First-principles data

With PBEsol on rescaled r²SCAN geometries, we obtain for one C atom captured by the Ti monovacancy in tetragonal titanium aluminide (TiAl) (P4/mmm) (C neighbors: 2 Al + 3 Ti, incl. vacancy formation energy, μ(C) = μ(diamond), μ(Ti) = μ(elemental Ti)) (remark: not checked against measurements; run without spin, though r2SCAN would give the crystal moments; a site further from the vacancy may bind it more) a dissolution energy neglecting zero-point vibrations of 1.70 eV. With r²SCAN + a Boltzmann size-effect model, we obtain for tetragonal magnesium (Mg) (I4/mmm) (Fuchs–Sondheimer p = 0, no grain-boundary scattering, averaged over orientations) (remark: not checked against measurements; in this method it relaxed into a higher symmetry; the lattice has imaginary phonons at 295 K in one or more functionals) a line resistivity at 295 K (5 nm CD, aspect ratio 1) of 19.1 micro-ohm cm, a line resistivity at 295 K (10 nm CD, aspect ratio 1) of 11.3 micro-ohm cm, a line resistivity at 295 K (20 nm CD, aspect ratio 1) of 7.25 micro-ohm cm and a line resistivity at 295 K (50 nm CD, aspect ratio 1) of 4.79 micro-ohm cm.